| compound | symmetry | case | method | distance from the Bi atom to its nearest neighbour, O (charge -2) [Å] | displacement of the Bi atom from the lattice site (charge -2) [Å] | distance from the Bi atom to its nearest neighbour, O (charge -3) [Å] | displacement of the Bi atom from the lattice site (charge -3) [Å] | distance from the Bi atom to its nearest neighbour, O (charge -4) [Å] | displacement of the Bi atom from the lattice site (charge -4) [Å] |
|---|---|---|---|---|---|---|---|---|---|
| HfSiO4 | I41/amd | Bi on Si's site | r2SCAN | 2.14 | 0.81 | 2.18 | 0.81 | 2.28 | 0.85 |